Computed values

scalar-relativistic PBE0 gives an isolated neutral Hf–Hg atom pair (lowest-energy state found, zero impact parameter, as a function of c.m. collision energy) (remark: not checked against measurements; lacks spin-orbit coupling, which matters here) a minimum approach distance at an energy of 1 eV of 2.325 Å, a minimum approach distance at an energy of 3 eV of 2.118 Å, a minimum approach distance at an energy of 10 eV of 1.837 Å, a minimum approach distance at an energy of 30 eV of 1.553 Å, a minimum approach distance at an energy of 100 eV of 1.256 Å and a minimum approach distance at an energy of 300 eV of 1.010 Å.
scalar-relativistic MP2 predicts that an isolated neutral Lu–Lu atom pair (lowest-energy state found, zero impact parameter, as a function of c.m. collision energy) (remark: not checked against measurements) has a minimum approach distance at an energy of 1 eV of 2.181 Å and a minimum approach distance at an energy of 100 eV of 1.184 Å.
scalar-relativistic CCSD(T) gives an isolated neutral Lu–Re atom pair (lowest-energy state found, zero impact parameter, as a function of c.m. collision energy) (remark: not checked against measurements; lacks spin-orbit coupling, which matters here; less sure, as one determinant describes the pair poorly) a minimum approach distance at an energy of 1 eV of 1.925 Å and a minimum approach distance at an energy of 3 eV of 1.818 Å.